Si [Fd-3m], Ga on Si's site at the Frank partial of vacancy type, Burgers vector 1/3⟨111⟩, line along ⟨110⟩, fault plane (111), core structure: 5/7 ring, with every atom fourfold, one defect per 15.4 Å of line
functional: HSE06 on r2SCAN geometries
remark: the same calculation in r2SCAN missed its lab check
binding energy to the dislocation (positive = attractive) at a Fermi level 0.17 eV above the VBM: 1.25 eV
binding energy to the dislocation (positive = attractive) at a Fermi level 0.92 eV above the VBM: 0.53 eV

reaction ZrBr4* + Si* → ZrBr3* + SiBr* on Si-terminated ZrSi2(021) (axes c < a < b)
functional: r2SCAN+rVV10//rev-vdW-DF2
remark: the same calculation in rev-vdW-DF2 missed its lab check; the saddle has no imaginary mode on a rigid slab
transition-state energy relative to the separately adsorbed reactants: 0.35 eV

gaseous RhCl(CO), name: carbonylchlororhodium
functional: binary-encounter-Bethe (BEB) theory on G0W0 levels//ωB97X-D3(BJ)
remark: not checked against measurements; a ground state's spin is unsure
total ionization cross section at an incident electron energy of 70 eV: 12.4 Å²
total ionization cross section at an incident electron energy of 100 eV: 12.2 Å²
total ionization cross section at an incident electron energy of 200 eV: 9.94 Å²
total ionization cross section at an incident electron energy of 500 eV: 5.99 Å²
total ionization cross section at an incident electron energy of 1000 eV: 3.67 Å²

TiN [Fm-3m], ordered alloy with Zr on 1 of 8 Ti sites, neutral Ti7ZrN8 cell of symmetry Fm-3m, in tension along [100], other stresses relaxed
functional: RPBE
remark: not checked against measurements; earlier instabilities weren't tested; the pure host has one before its peak
ideal tensile strength (first maximum of the true stress): 27.2 GPa
critical engineering strain εc at peak tensile stress: 12.5 %
change in ideal tensile strength relative to the pure host: -3.9 %

glassy In2O3, In atom (with a share of the trapped electrons; neighbours O at 2.16, 2.18, 2.21, 2.32 and 2.43 Å; nearest metal In at 2.83 Å; 2.75 Å from the defect) at interstitial H (charge -1; as a hydroxyl; nearest metals In at 2.5 Å, In at 2.6 Å, In at 2.8 Å, In at 2.8 Å and In at 3.0 Å)
functional: HSE06 on r2SCAN geometries
remark: such values missed their lab check, which had only other elements; a learned potential made the glass; it may ionize in a larger cell; metals trap two of the electrons, and in HSE06 such forms are almost never as stable as charge +1; includes a lasting rearrangement of the glass
C_Q(¹¹⁵In): -149 MHz
electric field gradient asymmetry parameter: 0.85

Zn/Hf co-substituted Al0.75Sc0.25N in the layered hexagonal phase, kept flat, with cation-site fractions of 8.33% and 8.33%, respectively, zero stress, one Al28Sc12Hf4Zn4N48 special quasirandom structure (SQS)
functional: r2SCAN+rVV10
effective coordination number of Al: 4.4
average first-shell bond length of Al: 1.969 Å
effective coordination number of Hf: 4.7
average first-shell bond length of Hf: 2.082 Å
effective coordination number of Sc: 4.8
average first-shell bond length of Sc: 2.116 Å

fluorinated α-Al2O3(0001), with 15.3 bridging F per nm², after adsorbing 5.8 HF per nm², 1.37 nm² cell
functional: r2SCAN+rVV10
remark: a rebuilt layer, which a real surface needn't reach; from a provisional projection
mean ICOHP for H-O pairs where the added H binds to 1 O: -8.97 eV
ICOBI bond index of the H–O bonds, averaged over added H with O coordination number 1: 0.71

MgZnO2 [Pmc21], N on O's site, an ordered alloy, on the 2a site with 2 Mg + 2 Zn neighbours at a mean 1.98 Å, with the pure elements as reservoirs
functional: HSE
remark: not checked against measurements
defect formation energy at mid-gap: 5.46 eV
thermodynamically stable charge state at EF = E_VBM + Eg/2: 0.00 e
formation energy at the VBM for charge state +3: 2.60 eV
formation energy at the VBM for charge state 0: 5.46 eV
formation energy at the VBM for charge state -1: 7.82 eV

clean Co(0001), surface Co atom (bonded to 9 Co, and to Cl of the adsorbate; 0.1 Å above the adsorbate-free surface's top heavy atom; one of 5 alike) beside the adsorbed product of the step TiCl4 → TiCl3* + Cl*, adsorbate coverage of 1.19 per nm²
functional: r2SCAN ΔSCF on r2SCAN+rVV10 geometries
remark: its lab check passed, but had no case like this; its calibration, in a metal, may not carry over; the product may have lower forms; about the mean of a spin-split line
BE(Co 2p3/2) relative to the Fermi edge with single-line experimental calibration: 778.27 eV

one V atom on free-standing monolayer 1H-MoTe2 with two Te vacancies, one in each face and as close as they can be, where it lands, in a periodic sheet of 61 atoms
functional: r2SCAN+rVV10
E_HOMO vs. vacuum level on the side with the atom: -4.60 eV
LUMO level, with the atom-side vacuum level as zero: -4.05 eV

glassy InGaZnO4, O atom (bonded to 3 In; 3.53 Å from the defect) at interstitial H (charge +1; as a hydroxyl; nearest metals Zn at 2.6 Å, In at 2.6 Å, Ga at 2.6 Å, In at 2.7 Å and Zn at 2.8 Å)
functional: HSE06 on r2SCAN geometries
remark: such values missed their lab check; a learned potential made the glass; includes a lasting rearrangement of the glass
C_Q(¹⁷O): 2.99 MHz

β-Si3N4(0001) with 6.0 NH2/nm² and 6.0 NH/nm², band of the antisymmetric C-H stretch of CH3 bonded to N (the lower in wavenumber of 2 such; 2 modes per cell) at the reacting site after the step N-H* + Mo(NtBu)2(NMe2)2 → N-Mo(NtBu)2(NMe2)* + HNMe2, 1.5 nm² surface cell
functional: rev-vdW-DF2
remark: such values missed their lab check in r2SCAN+rVV10; the product may have lower forms
harmonic vibrational frequency (intensity-weighted average): 2905 cm-1

Al(CH3)F2(a) → AlF2(a) + CH3(a) at the Al-terminated NiAl(100) surface
functional: r2SCAN+rVV10//rev-vdW-DF2
remark: the same calculation in rev-vdW-DF2 missed its lab check
energy barrier for the surface reaction from the adsorbed initial state: 0.67 eV
ETS − E(gas-phase reactant): -2.23 eV

4H-SiC(0001), with one H on each top Si atom, reaction Si-H* + InMe3 → Si-InMe2* + CH4 (ligand exchange on a hydrogen-ended surface), cell area 0.98 nm²
functional: HSE06-D3(BJ)//r2SCAN+rVV10
remark: not checked against measurements; on the hexagonally stacked one of this polytype's two terraces
adsorption energy prior to reaction (negative values indicate binding): -0.59 eV
reaction energy with reactants and products at infinite separation: -1.14 eV
ΔE (separated reactants → adsorbed products, before desorption): -1.31 eV
energy of desorption of the volatile reaction product: 0.17 eV

clean Ru(0001), band of the Ru-C stretch of CH2 bonded to C and Ru (mixed with the skeletal bend at CH bonded to two C, Pt and Ru; one mode per cell) at the reacting site after the step Pt(MeCp)Me3 → C9H15Pt* + H* (Pt(MeCp)Me3 dissociates at a C-H bond of the ring's methyl), 1.0 nm² surface cell
functional: GGA-PBEsol
remark: the product may have lower forms
average bond length for the stretching mode: 2.152 Å

missing O atom near the interface of noncrystalline Al2O3 with the β-Ga2O3(-201) surface, 1.4 Å into the amorphous Al2O3 from interface 1, total charge +2, reaction: H in the O vacancy + H on a nearby anion → the vacancy + H2
functional: r2SCAN + transition-state theory with a kT/h prefactor
remark: one path at one site in one model; not checked against measurements
log10(kf/s⁻¹) with zero-point energy correction at 125 °C: -0.3
log10(kf/s⁻¹) with zero-point energy correction at 400 °C: 5.3
log10 of the reverse-reaction rate per second with zero-point vibrational energy correction, 125 °C: 5.8
log10 of the reverse-reaction rate per second with zero-point vibrational energy correction, 400 °C: 8.9